Calculated properties

trigonal Al3NAs2 (P3m1) was studied in PET-OMat-S (machine-learned potential), where its mean atomic volume equals 18.8 Å³/atom.
Within HISS, orthorhombic ordered KVBr2.5Cl0.5 (Amm2) (remark: not the ground state) is found to have a mean atomic volume of 30.2 Å³/atom.
cubic Pt3Rh (Pm-3m) (under an applied pressure of 4 GPa) was studied in HSE12s+SOC, where its calculated bandgap energy equals 0.00 eV.
rhombohedral Cd4Zn3S6Se (R3m) was studied in SevenNet-l3i5 (machine-learned potential), where its mean atomic volume equals 24.0 Å³/atom.
Within DFT-PBEsol, hexagonal Ti2CuC (P6_3/mmc) is found to have a c33 of 191.1 GPa, a c44 of 11.53 GPa, a VRH Poisson's ratio of 0.411, an aggregate compressional wave velocity V_P of 5.688 km s⁻¹, a polycrystalline shear wave velocity of 2.210 km s⁻¹ and a Debye temperature Θ_D from the average sound velocity of 320.4 K.
cubic MnFe2In (Fm-3m) was studied in DFT (LDA) (remark: not the ground state; doubtful), where its modulus of rigidity (Hill average) equals 90.40 GPa, its Hill Young's modulus E_H equals 237.0 GPa, its c11 equals 280.0 GPa, its c12 equals 173.4 GPa, its c44 equals 128.8 GPa and its VRH Poisson's ratio equals 0.311.
Within AM05, ZrSi2CGe2 (Imm2) (+1.5% biaxial strain in the (100) plane) is found to have an average DOS within approximately ±0.2 eV of the Fermi level of 0.328 states/eV per atom.
tetragonal PdCu4 (I4/m) (+2.25% [001] uniaxial strain) was studied in LDA (VWN), where its average DOS within approximately ±0.2 eV of the Fermi level equals 0.326 states/eV per atom.
Within DFT (r2SCAN), orthorhombic In3AlNSb3 (Amm2) (+4.5% shear, axes [010] and [001]) is found to have a minimum optical phonon frequency ω_min at the Γ point (imaginary modes negative) of 37.08 cm-1.
Within PBEsol+DMFT, orthorhombic Ru3ZnAl4 (Pmmm) is found to have a maximum long-time d-shell magnetic moment in the paramagnetic phase of 0.026 Bohr magnetons, a largest instantaneous d-shell moment m_inst of 1.369 Bohr magnetons and a mass enhancement factor of 1.095.
Within DFT (r2SCAN), rock-salt InSe (Fm-3m) (+3% uniaxial strain along [001]) is found to have a mean atomic volume of 25.4 Å³/atom.
Within DFT-PBEsol, tetragonal Rb2BaPtO4 (I-4m2) is found to have a minimum optical phonon frequency ω_min at the Γ point (imaginary modes negative) of 44.73 cm-1.
Pt2Cu (I4/mmm) was studied in DFT (r2SCAN), where its mean atomic volume equals 14.1 Å³/atom.
Cs2MgICl3 (Immm) was studied in DFT-PBEsol (remark: doubtful: the cell and its end members may not have kept one structure), where its mixing energy relative to Cs2MgCl4 and Cs2MgI4 in the I4/mmm structure equals 61.83 meV/atom.
monoclinic ordered Ga0.25Sc0.25Al0.5N (Cm) was studied in DFT (r2SCAN), where its lattice constant a equals 9.837 Å, its unit cell dimension b equals 2.984 Å, its unit-cell parameter c equals 5.184 Å, its crystallographic density D_x equals 4.980 g/cm3, its average nearest-neighbor distance equals 2.047 Å and its cell angle beta (conventional cell) equals 100.1 °.
orthorhombic Cs4Au2BiSb (Amm2) was studied in DFT (r2SCAN), where its m_h* (harmonic average over directions) equals 1.311 m_e.